DFT results

Calculations on an O atom (bonded to 1 In and 3 Zn; 3.88 Å from the defect) at an O vacancy (charge +2; the missing O was bonded to 1 In, 1 Ga and 1 Zn; nearest metals In at 2.2 Å, Ga at 2.4 Å, Zn at 2.7 Å, Zn at 2.8 Å and In at 3.2 Å) in InGaZnO4 in the amorphous state with LAK on r²SCAN geometries (remark: such values missed their lab check; a learned potential made the glass) yield an electric quadrupole coupling constant C_Q of the O-17 nucleus of -1.16 MHz. Calculations on an O atom (neighbours Ga at 1.85 Å (which has 4 O), Zn at 1.94 Å (4 O), Zn at 2.09 Å (4 O), Zn at 2.14 Å (2 O); 2.93 Å from the defect) at an O vacancy (charge 0; the missing O was bonded to 1 Ga and 2 Zn; nearest metals Zn at 1.3 Å, Ga at 1.8 Å, Zn at 2.8 Å, Ga at 3.0 Å and Zn at 3.1 Å) in amorphous Ga-Zn oxide (Ga:Zn = 2:1) with LAK on r²SCAN geometries (remark: such values missed their lab check; a learned potential made the glass; includes a lasting rearrangement of the glass) yield an electric quadrupole coupling constant C_Q of the O-17 nucleus of -4.57 MHz and a η_Q of 0.07. With LAK on r²SCAN geometries, we obtain for an O atom (bonded to 1 In and 2 Ga; 3.87 Å from the defect) at interstitial H (charge -1; as a hydroxyl; nearest metals Zn at 2.4 Å, In at 2.5 Å, In at 2.5 Å, In at 2.6 Å and In at 2.9 Å) in amorphous multicomponent oxide with In, Ga and Zn cations in a mole ratio of 2:3:1 (remark: such values missed their lab check; a learned potential made the glass; metals trap two of the electrons, and in HSE06 such forms are almost never as stable as charge +1; includes a lasting rearrangement of the glass) an electric quadrupole coupling constant C_Q of the O-17 nucleus of 5.22 MHz. Calculations on an O atom (bonded to 2 In and 1 Ga at 1.88 to 2.21 Å) in amorphous multicomponent oxide with In, Ga and Zn cations in a mole ratio of 1:3:6 (melt-quench model no. 2, without defects) with HSE06 on r²SCAN geometries (remark: such values missed their lab check; a learned potential made the glass; the sign means little, as η is near 1) yield an electric quadrupole coupling constant C_Q of the O-17 nucleus of 2.08 MHz. Calculations on an O atom (neighbours Zn at 1.99 Å (which has 4 O), In at 2.16 Å (5 O), In at 2.17 Å (6 O), In at 2.46 Å (3 O); 2.4 Å from the defect) at an O vacancy (charge 0; the missing O was bonded to 3 In and 1 Ga; nearest metals In at 1.4 Å, Ga at 2.1 Å, In at 2.3 Å, In at 2.6 Å and Zn at 3.3 Å) in amorphous In-Ga-Zn oxide (In:Ga:Zn = 3:2:1) with LAK on r²SCAN geometries (remark: such values missed their lab check; a learned potential made the glass; it may ionize in a larger cell; the sign means little, as η is near 1) yield an electric quadrupole coupling constant C_Q of the O-17 nucleus of -2.16 MHz and a η_Q of 0.88. With r²SCAN, we obtain for an O atom (bonded to 4 Ga; 2.34 Å from the defect) at an O vacancy (charge 0; the missing O was bonded to 3 Ga; nearest metals Ga at 1.3 Å, Ga at 1.7 Å, Ga at 2.4 Å, Ga at 3.3 Å and Ga at 3.7 Å) in amorphous Ga2O3 (remark: such values missed their lab check; a learned potential made the glass) an electric quadrupole coupling constant C_Q of the O-17 nucleus of -1.97 MHz and a η_Q of 0.47. With LAK on r²SCAN geometries, we obtain for an O atom (bonded to 2 In and 1 Ga; to 3 In and 1 Ga without the defect; 2.60 Å from the defect) at interstitial H (charge +1; as a hydroxyl; nearest metals Ga at 2.3 Å, In at 2.6 Å, In at 2.8 Å, In at 3.0 Å and In at 3.0 Å) in a-InGaO (In:Ga = 3:1) (remark: such values missed their lab check; a learned potential made the glass) an electric quadrupole coupling constant C_Q of the O-17 nucleus of 5.54 MHz. With LAK on r²SCAN geometries, we obtain for an O atom (bonded to 2 In and 2 Zn; 3.07 Å from the defect) (the lower in coupling of 2 such) at interstitial H (charge -1; as a hydroxyl; nearest metals Zn at 2.4 Å, In at 2.4 Å, In at 2.8 Å, Zn at 3.0 Å and In at 3.0 Å) in a-InZnO (In:Zn = 1:2) (remark: such values missed their lab check; a learned potential made the glass; it may ionize in a larger cell; metals trap two of the electrons, and in HSE06 such forms are almost never as stable as charge +1; the sign means little, as η is near 1) an electric quadrupole coupling constant C_Q of the O-17 nucleus of -1.76 MHz. Calculations on an O atom (bonded to 3 In and 1 Ga at 2.04 to 2.22 Å) in amorphous multicomponent oxide with In, Ga and Zn cations in a mole ratio of 1:2:1 (melt-quench model no. 4, without defects) with LAK on r²SCAN geometries (remark: such values missed their lab check; a learned potential made the glass) yield an electric quadrupole coupling constant C_Q of the O-17 nucleus of 1.41 MHz. Calculations on an O atom (bonded to 1 In, 1 Ga and 1 Zn; 3.62 Å from the defect) at an O vacancy holding one H (charge -1; as H on metal; the missing O was bonded to 2 Ga and 1 Zn; nearest metals In at 1.8 Å, Zn at 2.1 Å, Ga at 2.7 Å, In at 3.0 Å and Ga at 3.1 Å) in amorphous In-Ga-Zn oxide (In:Ga:Zn = 1:1:2) with r²SCAN (remark: such values missed their lab check; a learned potential made the glass; it may ionize in a larger cell; metals trap two of the electrons, and in HSE06 such forms are almost never as stable as charge +1) yield an electric quadrupole coupling constant C_Q of the O-17 nucleus of 4.58 MHz and a η_Q of 0.18. With r²SCAN, we obtain for an O atom (bonded to 2 In and 2 Zn at 2.01 to 2.18 Å) in a-InZnO (In:Zn = 1:1) (melt-quench model no. 3, without defects) (remark: such values missed their lab check; a learned potential made the glass) an electric quadrupole coupling constant C_Q of the O-17 nucleus of 2.67 MHz and a η_Q of 0.53. With LAK on r²SCAN geometries, we obtain for an O atom (bonded to 4 In; 2.75 Å from the defect) at an O vacancy holding one H (charge +1; as H on metal; the missing O was bonded to 1 In and 3 Zn; nearest metals Zn at 2.0 Å, Zn at 2.1 Å, Zn at 2.4 Å, In at 2.5 Å and In at 3.0 Å) in amorphous In-Ga-Zn oxide (In:Ga:Zn = 3:1:1) (remark: such values missed their lab check; a learned potential made the glass; the sign means little, as η is near 1) an electric quadrupole coupling constant C_Q of the O-17 nucleus of 1.30 MHz.